Simulation summary

crystal & space group & case & theory & computed direct band gap [eV] \\
\hline
TiSiC2 & Cm & at 6 GPa & HSEsol & 1.654 \\
TiHf3O8 & C222 & +2% biaxial strain in the (001) plane & DFT-PBE & 3.027 \\
Cd3ZnTe4 & P-43m & - & DFT (LDA) & 0.758 \\
Zn3SO2 & Cmc2_1 & +1.5% biaxial strain in the (001) plane & HSE06@PBE & 2.594 \\
GaInY2O6 & P-6m2 & -1% uniaxial strain along [11-20] & PBE0@PBE & 4.967 \\
rhombohedral KNbO3 & R3m & -1% biaxial strain in the (0001) plane & DFT-HSE06 & 4.833 \\
cubic perovskite PbCsF3 & - & - & DFT-PBE & 2.989 \\
ZnSiN2 & R-3m & - & GLLB-SC & 4.478 \\